r²SCAN+rVV10 predicts that InAs(110)/SiC(110) [F-43m] has a work of separation of 1.59 J/m², a shortest distance across of 2.26 Å and an interface dipole of -0.465 eV.
r²SCAN+rVV10 gives TiO2(100) [P42/mnm]/ZrSiO4(110), fit 2 a work of separation of 1.96 J/m², a shortest distance across of 1.94 Å and an interface dipole of -0.118 eV.
r²SCAN+rVV10 gives MgO(100)/KErS2(0001), fit 2 a work of separation of 0.159 J/m², a shortest distance across of 3.60 Å and an interface dipole of 0.107 eV.
r²SCAN+rVV10 predicts that Fm-3m Ir(100) on Pm-3m VIr3(100), fit 3 has a work of separation of 8.17 J/m², a shortest distance across of 2.65 Å and a contact potential of 0.445 eV.
r²SCAN+rVV10 gives SnF4(001)/YPO4(110) a work of separation of 0.599 J/m², a shortest distance across of 2.04 Å and an interface dipole of 1.51 eV.
r²SCAN+rVV10 gives BeF2(10-11)/GaP(110) a work of separation of 0.361 J/m², a shortest distance across of 2.04 Å and an interface dipole of 0.485 eV.
r²SCAN+rVV10 gives IrGe(011)/GaSb(110) (remark: this method failed a lab check: work of separation) a work of separation of 1.27 J/m².
r²SCAN+rVV10 gives SrTe(100)/BaHfN2(001) a work of separation of 0.355 J/m², a shortest distance across of 3.57 Å and an interface dipole of 0.456 eV.
r²SCAN+rVV10 predicts that A15 W(110)/Nb3Ge(110), fit 2 has a work of separation of 6.48 J/m², a shortest distance across of 2.55 Å and a contact potential of -0.315 eV.
r²SCAN+rVV10 predicts that orthorhombic SrZrO3(010)/CdGeAs2(100) has a work of separation of 1.09 J/m², a shortest distance across of 1.80 Å and an interface dipole of -0.553 eV.
r²SCAN+rVV10 predicts that GaS(0001)/zinc-blende BN(110) has a work of separation of 0.269 J/m², a shortest distance across of 3.34 Å and an interface dipole of 0.0534 eV.
r²SCAN+rVV10 gives Ru4Si3(001)/CaS(100) (remark: this method failed a lab check: work of separation) a work of separation of 1.48 J/m².